1. 4H-SiC, complex formed by silicon-site gallium and carbon-site sulfur, 4H polytype, charge +1, Cs symmetry, atom: the defect's S, with 3 Si and 1 Ga as neighbours: PBEsol at r2SCAN's lattice single-atom (Einstein) wavenumber (stiffest axis, with all other atoms held) 415 cm-1